{"compound": "rutile SnO2", "space_group": "P42/mnm", "system": "(100) surface, 7.2 Å film", "method": "revPBE", "conduction band minimum below the vacuum level [eV]": 6.01, "observed": "SnO2 (P42/mnm): electron affinity 4.8 eV"}
{"compound": "monoclinic Ge2Sc2SeTe4", "space_group": "Cm, No. 8", "system": "(010) facet, film thickness 8.6 Å", "method": "DFT (PBEsol)", "E_vac − E_VBM [eV]": 4.78}
{"compound": "monoclinic Ba2MnO3", "space_group": "C2/c, No. 15", "system": "(001) facet, film thickness 19.0 Å", "method": "DFT (PBE)", "remark": "not the ground state", "mean NN distance [angstrom]": 2.210, "vertical distance between the film's topmost and bottommost nuclei [angstrom]": 17.67, "smallest interatomic separation [angstrom]": 1.916}
{"compound": "monoclinic BiSbTe3", "space_group": "C2/m, No. 12", "system": "2D slab, 2-layer-thick film", "method": "PBE+D3(BJ)", "E_vac − E_VBM [eV]": 4.81}
{"compound": "beta-trisilicon tetranitride", "system": "C substituting for N (site 1 of 2), with 6.25% carbon", "method": "DFT (PBEsol)", "calculated maximum gap around the Fermi energy [eV]": 2.571, "calculated energy separation between the highest filled and lowest empty states [eV]": 0.190, "observed": "undoped Si3N4 (amorphous): band gap 5.0 eV (approximate value)"}
{"compound": "orthorhombic ordered Sc0.75Al0.25N", "space_group": "Cmmm, No. 65", "system": "neutral vacant Al site, cell size N_atoms = 32", "method": "DFT-LDA", "average outward movement of the atoms coordinating the defect site [angstrom]": 0.186, "largest atomic shift in the host crystal [angstrom]": 0.196}
{"compound": "trigonal Sn3SeTe2", "space_group": "P-3m1, No. 164", "method": "PBE+rVV10L", "remark": "doubtful: it includes the strain energy of another functional's geometry", "E_f [eV per atom]": -0.36}
{"compound": "orthorhombic InSb (indium monoantimonide)", "space_group": "Pmmn, No. 59", "method": "DFT (PBE)", "lattice parameter a [angstrom]": 5.953, "lattice constant b [angstrom]": 5.994, "c-axis length [angstrom]": 3.201, "mass density [g/cm^3]": 6.879, "mean NN distance [angstrom]": 3.083, "smallest interatomic separation [angstrom]": 3.083, "observed": "InSb (F-43m): density 5.789 g/cm³ (single crystal, 293 K)"}